First-principles data

Q: What does r2SCAN+D3(BJ) give for Br2NiO2Sr2 (space group I4/mmm) (ferromagnetic (101) planes stacked antiferromagnetically) (remark: doubtful: it includes the strain energy of another functional's geometry)?
A: The total energy relative to the FM-initialised calculation is -6.06 meV per Ni atom.

Task: estimate the RPA@PBEsol result for L12 Ni3Pt (space group Pm-3m) (non-spin-polarized) (remark: doubtful: it includes the strain energy of another functional's geometry).
Answer: total energy relative to the FM-initialised calculation 55.03 meV per Ni atom

Q: What does RPA@PBEsol give for NiPt (space group R-3m) (non-spin-polarized) (remark: doubtful: it includes the strain energy of another functional's geometry)?
A: The total energy relative to the FM-initialised calculation is 121.7 meV per Ni atom.

Task: estimate the MS1 result for Ni7Zn3 (space group C2/m) (ferromagnetic (010) planes stacked antiferromagnetically) (remark: doubtful: it includes the strain energy of another functional's geometry).
Answer: total energy relative to the FM-initialised calculation 11.69 meV per Ni atom

Task: estimate the DFT (r2SCAN) result for rock-salt nickel monoxide (ferromagnetic (111) planes stacked antiferromagnetically) (remark: doubtful: it includes the strain energy of another functional's geometry).
Answer: total energy relative to the FM-initialised calculation -196.4 meV per Ni atom

Task: estimate the DFT (LDA) result for NiPd (space group Cmcm) (non-spin-polarized) (remark: doubtful: it includes the strain energy of another functional's geometry).
Answer: total energy relative to the FM-initialised calculation 59.81 meV per Ni atom

Task: estimate the BEEF-vdW result for NiPt7 (space group Fm-3m) (ferromagnetic (111) planes stacked antiferromagnetically) (remark: doubtful: it includes the strain energy of another functional's geometry).
Answer: total energy relative to the FM-initialised calculation -1.42 meV per Ni atom

Task: estimate the BEEF-vdW result for Ni3Pt7 (space group C2/m) (ferromagnetic (010) planes stacked antiferromagnetically) (remark: doubtful: it includes the strain energy of another functional's geometry).
Answer: total energy relative to the FM-initialised calculation 19.32 meV per Ni atom

Task: estimate the DFT (r2SCAN) result for PtPd2Ni4 (space group R3m) (no spin) (remark: doubtful: it includes the strain energy of another functional's geometry).
Answer: total energy relative to the FM-initialised calculation 192.9 meV per Ni atom

Q: What does DFT (r2SCAN) give for Ni4Pd3Pt (space group Cm) (non-spin-polarized) (remark: doubtful: it includes the strain energy of another functional's geometry)?
A: The total energy relative to the FM-initialised calculation is 209.8 meV per Ni atom.

Task: estimate the HSE12 result for Ni2Pt3 (space group P-1) (non-spin-polarized) (remark: doubtful: it includes the strain energy of another functional's geometry).
Answer: total energy relative to the FM-initialised calculation 1140 meV per Ni atom

Task: estimate the hybrid DFT (HSE06) result for Pd2Ni (space group I4/mmm) (no spin) (remark: doubtful: it includes the strain energy of another functional's geometry).
Answer: total energy relative to the FM-initialised calculation 1037 meV per Ni atom

Q: What does DFT (LDA) give for NiPt5 (space group P4/mmm) (ferromagnetic (100) planes stacked antiferromagnetically) (remark: doubtful: it includes the strain energy of another functional's geometry)?
A: The total energy relative to the FM-initialised calculation is -33.69 meV per Ni atom.

Task: estimate the DFT (LDA) result for GaNi2Pd8 (space group C2/m) (non-spin-polarized) (remark: doubtful: it includes the strain energy of another functional's geometry).
Answer: total energy relative to the FM-initialised calculation 22.05 meV per Ni atom

Task: estimate the PBEsol+U result for K2NiO4Pb (space group P2/m) (non-spin-polarized) (remark: doubtful: it includes the strain energy of another functional's geometry).
Answer: total energy relative to the FM-initialised calculation 1713 meV per Ni atom

Q: What does DFT (PBEsol) give for GaLa2NiO6 (space group C2/m) (non-spin-polarized)?
A: The total energy relative to the FM-initialised calculation is 66.88 meV per Ni atom.